BaGeAs<sub>2</sub>O<sub>8</sub> (C2/m) was studied in HSE06 hybrid DFT, where its enthalpy of formation equals -1.82 eV per atom.

Fr<sub>3</sub>CsPt<sub>2</sub>H<sub>4</sub> (Amm2) was studied in r²SCAN+SOC, where its enthalpy of formation equals -0.33 eV per atom.

KLaTi<sub>2</sub>O<sub>6</sub> (Imm2) was studied in GGA-PBEsol, where its enthalpy of formation equals -3.14 eV per atom.

Within r²SCAN+D4, TlLiZn<sub>3</sub>O<sub>4</sub> (Cm) (remark: doubtful: it includes the strain energy of another functional's geometry) is found to have an enthalpy of formation of -1.50 eV per atom.

Within r2SCAN meta-GGA, Ag<sub>2</sub>CdSnSTe<sub>3</sub> (Cm) is found to have an enthalpy of formation of -0.30 eV per atom.

MgNb2Ru3 (P4/mmm) was studied in DFT-LDA (remark: doubtful: it includes the strain energy of another functional's geometry), where its enthalpy of formation equals -0.26 eV per atom.

Experimentally, HfIr (phase not stated) has a formation enthalpy of -196.1 kJ/mol (crystal structure not reported). Within RPA@r²SCAN, HfIr (P4/mmm) is found to have an enthalpy of formation of -0.91 eV per atom.

Bi<sub>5</sub>SbAs<sub>3</sub>Se<sub>3</sub> (Cm) was studied in GGA-PBEsol, where its enthalpy of formation equals -0.10 eV per atom.

MgLaPt<sub>2</sub>Zn<sub>2</sub> (P-3m1) was studied in rSCAN (remark: doubtful: it includes the strain energy of another functional's geometry), where its enthalpy of formation equals -0.86 eV per atom.

VNi (Pm-3m) was studied in BLYP, where its enthalpy of formation equals -0.01 eV per atom.

Within GGA-PBEsol, NaBC (P6<sub>3</sub>/mmc) is found to have an enthalpy of formation of -0.03 eV per atom.

Zr<sub>2</sub>N<sub>2</sub>S (I4/mmm) was studied in r2SCAN meta-GGA, where its enthalpy of formation equals -1.78 eV per atom.